When a Mn substitutional on Ti (Mn(Ti)) in tetragonal ZrTiNbN3 in I4mm (1 in 5) is calculated with PBEsol (remark: doubtful), the substitution energy is 3.77 eV.

When a Hf substitutional on Y (Hf(Y)) (10-fold site) in hexagonal Y4As2S3 in P-6m2 (1 in 12) is calculated with PBE (remark: doubtful: it includes the strain energy of another functional's geometry), the substitution energy is 1.56 eV.

We ran PBE on a substitutional Au atom (Au(Li)) (site 1 of 2) in 9R elemental lithium in R-3m (1 in 48) (remark: doubtful: it includes the strain energy of another functional's geometry) and found that its substitution energy is -1.54 eV.

When Ga substituting for Ge in Si7Ge in Cm (1 in 4) is calculated with PET-OMat-S (machine-learned potential), the substitution energy is 0.43 eV.

When Mo substituting for Nb in A15 Nb3Al in Pm-3n (1 in 24) is calculated with LAK (remark: doubtful: it includes the strain energy of another functional's geometry), the substitution energy is 0.02 eV.

We ran LDA on a Sb substitutional on Sn (Sb(Sn)) in rhombohedral MoSn3S8 in R-3m (1 in 6) and found that its substitution energy is 0.28 eV.

We ran PBE on a Sb substitutional on Se (Sb(Se)) in cubic palladium diselenide (1 in 16) and found that its substitution energy is -0.35 eV.

We ran PBEsol on a Cd substitutional on Zn (Cd(Zn)) in trigonal BeZnO2 in P3m1 (1 in 9) (remark: doubtful: it includes the strain energy of another functional's geometry) and found that its substitution energy is 1.76 eV.

When Ti substituting for Ta in TaNbP2 in Imm2 (1 in 9) is calculated with PBE (remark: doubtful: it includes the strain energy of another functional's geometry), the substitution energy is -0.31 eV.

When a Mo substitutional on W (Mo(W)) (next to 3 S and 3 Te) in trigonal W2S2SeTe in P3m1 (1 in 8) is calculated with r2SCAN+rVV10 (remark: doubtful: it includes the strain energy of another functional's geometry), the substitution energy is -0.50 eV.

When an In substitutional on Si (In(Si)) (site 1 of 5) in trigonal GeSi5C5Sn in P3m1 (1 in 15) is calculated with LDA (remark: doubtful: it includes the strain energy of another functional's geometry), the substitution energy is 1.28 eV.

When an Al substitutional on Zn (Al(Zn)) (site 4 of 6) in trigonal Zn6S5Se in P3m1 (1 in 18) is calculated with PBE, the substitution energy is 0.95 eV.

When a P substitutional on C (P(C)) (site 1 of 6) in trigonal NbSiC2 in P3m1 (1 in 18) is calculated with PET-MAD-S 1.6 (machine-learned potential), the substitution energy is 0.17 eV.

We ran PBE on a Te substitutional on Sb (Te(Sb)) in monoclinic Al5As3Sb2 in C2 (1 in 6) (remark: doubtful) and found that its substitution energy is 0.29 eV.

We ran r²SCAN on Sn substituting for Al (site 1 of 7) in Al7P2As5 in R3m (1 in 21) and found that its substitution energy is 2.20 eV.

We ran PBE on an In substitutional on Al (In(Al)) in MAX-phase Ti2AlN (1 in 8) and found that its substitution energy is 0.53 eV.